YSeCl (P2₁/m); r2SCAN+D4; lowest zone-centre optical mode frequency: 48 cm⁻¹; highest zone-centre phonon wavenumber with the longitudinal-optical (LO) correction: 266 cm⁻¹
Mg₂PbBi₂ (P3̄m1); r2SCAN+rVV10; electron density-of-states effective mass: 0.15 m₀; electron effective mass in the lightest direction: 0.07 m₀; maximum directional electron effective mass: 1.03 m₀; vertical energy gap from the conduction band edge to the next band up: 0.90 eV; density of states effective mass of holes mdh: 0.96 m₀; smallest principal effective mass of holes: 0.26 m₀